Computed values

[r2SCAN] Al2InN2As [P3m1]: formation enthalpy = -0.49 eV atom⁻¹
[LDA] W-Ru-Co compound WRuCo4 [F-43m] (remark: doubtful): formation enthalpy = -0.03 eV atom⁻¹